Simulation summary

Formula  Symmetry  Theory  Remark  Enthalpy of formation [eV per atom]
Sc3CoMn2  P4/mmm, no. 123  r2SCAN meta-GGA  doubtful: it includes the strain energy of another functional's geometry  -0.1
Co5Al  P4/mmm, no. 123  PET-OMat-S (machine-learned potential)  -  -0.1
Li4HF3  Pm-3m  PET-MAD-S 1.6+D3(BJ) (machine-learned potential)  -  -2.6
BaCuAs  I4_1md, no. 109  r2SCAN meta-GGA  -  -0.9
Ta7Ru  I4/mmm, no. 139  r2SCAN-L  -  -0.1
Fe2Co3PtNi2  Cmmm, no. 65  PET-OMat-S (machine-learned potential)  -  -0.1
ordered WSTe0.5Se0.5  Imm2, no. 44  HSE06 hybrid DFT  doubtful: it includes the strain energy of another functional's geometry  -0.5
Li2CdGeSe3Te  Cm, no. 8  HSE06 hybrid DFT  doubtful: it includes the strain energy of another functional's geometry  -0.8